Simulation summary

(101) surface of α-cristobalite SiO2 with 4.9 Q³ silanols/nm², band of the symmetric C-H stretch of CH3 bonded to N (4 modes per cell) at the reacting site after the step O-H* + SiMe2(NMe2)2 → O-SiMe(NMe2)2* + CH4, 1.6 nm² cell
functional: GGA-PBEsol
remark: the product may have lower forms
avg. bond length (stretching bonds): 1.109 Å

slab of Si(001) with an otherwise unterminated 2×1 surface, band of the Si-Si stretch of SiH2 bonded to two Si (mixed with the motion of the slab's own bonds; the higher in wavenumber of 2 such; one mode per cell) at the reacting site before the step SiH2* → Si* + H2(g) (bridging the two atoms of one dimer (Si and Si)), 2.4 nm² cell
functional: r2SCAN+rVV10
avg. bond length (stretching bonds): 2.321 Å
interatomic force constant along the bond axis, from the Cartesian Hessian: 8.8 eV/Å²
contribution of the assigned motion to the band: 69 %

(0001)-oriented β-Si3N4 with 6.0 NH2 and 6.0 NH surface species per nm², band of the Mo-N stretch of N bonded to Mo and Si (mixed with the twist of NH2 bonded to two Si; Si-N stretch of N bonded to Mo and Si; one mode per cell) at the reacting site before the step N-MoF5* + N2H4 → N-MoF4(NHNH2)* + HF (earlier: MoF6 binds at N-H and loses F as HF; one surface proton had also moved), 1.5 nm² cell
functional: rev-vdW-DF2
avg. bond length (stretching bonds): 1.783 Å